{"formula": "bare (100) face of TiN vs. amorphous HfO2 with 6.7 OH per nm²", "case": "initial uptake of tetrakis(dimethylamido)hafnium after the inhibitor bis(dimethylamino)dimethylsilane (100 Pa; a full layer wherever it stays), at 10 Pa precursor", "xc": "transition-state theory on optB88-vdW//r2SCAN+rVV10 (no better than guessing on published processes)", "remark": "r2SCAN+rVV10 missed its lab check on sticking probabilities; first steps on ideal surfaces, not a film's selectivity; one patch of a glass that a learned potential made; the limits are for a further step that takes 1 s or no time; this approach missed its lab check on selectivity; uptake on HfO2 is rough; uptake on TiN(100) is rough", "lower-bound log₁₀ uptake-rate ratio, TiN(100)/HfO2, at 150 °C": -26.1, "lower-bound log₁₀ uptake-rate ratio, TiN(100)/HfO2, at 250 °C": -23.6, "lower-bound log₁₀ uptake-rate ratio, TiN(100)/HfO2, at 350 °C": 8.4, "upper limit of the common logarithm of the ratio of the uptake rate on the (100) surface of TiN to that on HfO2 at 150 °C": -17.2, "upper limit of the common logarithm of the ratio of the uptake rate on the (100) surface of TiN to that on HfO2 at 250 °C": -13.8, "upper limit of the common logarithm of the ratio of the uptake rate on the (100) surface of TiN to that on HfO2 at 350 °C": 13.3}